Calculated properties

At the DFT (r2SCAN) level, Au2 Pd8 Te1 in No. 12 shows a ratio of absorption cross-section to particle volume for a small sphere suspended in water at wavelengths of 400 to 700 nm of 18 μm²/μm³ and a ratio of absorption cross-section to particle volume for a small sphere suspended in water at wavelengths of 700 to 1350 nm of 4.2 μm²/μm³.